LAK on r2SCAN+rVV10 geometries run on F-doped 2H-MoTe₂ (P63/mmc) with 2.08% of Te sites substituted (5.4×10²⁰ cm⁻³), bulk layered crystal, periodic array of neutral dopants, at the undoped r2SCAN+rVV10 lattice, site symmetry m, no spin-orbit coupling (remark: not checked against measurements; another form is close in energy, and other methods may prefer it) finished: calculated mean energy of the majority-spin in-gap impurity band above the valence band maximum = 0.18 eV, calculated E_min − E_VBM for the majority-spin impurity band in the gap = 0.16 eV, calculated upper edge of the majority-spin impurity band in the gap, measured from the valence band maximum = 0.21 eV, degree of filling of the spin-majority impurity band in the forbidden gap = 100 %, F character of the majority-spin in-gap impurity band = 4 %, combined contribution of the sites adjacent to the F dopant to the spin-majority defect band in the gap = 48 %
r2SCAN on r2SCAN+rVV10 geometries run on Fe-doped 2H-MoS₂ (P63/mmc) with 4.17% of Mo sites substituted (7.7×10²⁰ cm⁻³), bulk layered crystal, periodic array of neutral dopants, at the undoped r2SCAN+rVV10 lattice, site symmetry mm2, no spin-orbit coupling (remark: not checked against measurements; another form is close in energy, and other methods may prefer it) finished: calculated mean energy of the majority-spin in-gap impurity band above the valence band maximum = 0.59 eV, calculated E_min − E_VBM for the majority-spin impurity band in the gap = 0.32 eV, calculated upper edge of the majority-spin impurity band in the gap, measured from the valence band maximum = 0.84 eV, degree of filling of the spin-majority impurity band in the forbidden gap = 0.0 %, Fe character of the majority-spin in-gap impurity band = 36 %, combined contribution of the sites adjacent to the Fe dopant to the spin-majority defect band in the gap = 32 %
TASK on r2SCAN geometries run on ZnO (P63mc) with Tl on 6.25% of the Zn sites (2.6×10²¹ cm⁻³), periodic array of neutral dopants, at the undoped r2SCAN lattice, no spin-orbit coupling (remark: not checked against measurements; its carriers are neither clearly free nor bound) finished: calculated mean energy of the majority-spin in-gap impurity band above the valence band maximum = 1.80 eV, calculated E_min − E_VBM for the majority-spin impurity band in the gap = 0.88 eV, calculated upper edge of the majority-spin impurity band in the gap, measured from the valence band maximum = 2.11 eV, degree of filling of the spin-majority impurity band in the forbidden gap = 79 %, Tl character of the majority-spin in-gap impurity band = 34 %, combined contribution of the sites adjacent to the Tl dopant to the spin-majority defect band in the gap = 48 %